First-principles data

According to r2SCAN with HSE06 band edges, H in an interstitial position in MgCaSe2 (R-3m) (under the most favorable growth conditions for the defect) has a defect formation energy ΔHD,q (q = +1, EF = EV) of 0.68 eV and a defect formation energy ΔHD,q (q = -1, EF = EV) of 4.02 eV.
At the r²SCAN level, a neutral Ge vacancy in MnP-type PdGe (Pnma) (Ge-rich) shows an E_form of 1.07 eV.